24R-SiC [R3m], +3.6% biaxial strain in the (0001) plane
functional: DFT (LDA)
lattice strain perpendicular to the (0001) planes: -0.704 %

Cd2PbSeTe2 [Cm]
functional: SevenNet-0 (machine-learned potential)
lowest ω_opt(Γ) (< 0 if imaginary): 14.74 1/cm